Calculated properties

Cd4STe3 in R3m, no. 160
functional: r2SCAN
remark: doubtful
κL along the c axis at 300 K: 3.186 W/(m K)

MgPbZnSnTe4 in P2/m, no. 10, in the MgPbCdSnTe4 lattice
functional: PBEsol
remark: without LO-TO splitting
highest-frequency Γ mode without LO–TO splitting: 178 cm^-1

ZrSn2S5Se in P3m1, no. 156, (0001) biaxial strain, ε = +0.8%
functional: rVV10
minimum optical phonon frequency ω_min at the Γ point (imaginary modes negative): 21.82 cm^-1

Mg2BiN3 in Cmc21, no. 36
functional: r2SCAN
calculated VBM–CBM gap: 0.9 eV

NaAgPbSnCl6 in R3, no. 146
functional: r2SCAN
static dielectric constant κ: 20

AlPdAu6 in I4/mmm, no. 139
functional: TM
E_form: -0.2 eV per atom

hcp Ti, biaxially strained by +2.4% in the (10-10) plane, cell otherwise fixed
functional: GFN1-xTB (tight binding)
energy difference ΔE with respect to the unstrained lattice: 23.70 meV/atom
average in-plane normal stress (+ tensile, − compressive): 7.444 GPa

BePbSb2 in I-42d
functional: AM05
electronic density of states near the Fermi level (within about 0.2 eV): 0.144 states/eV per atom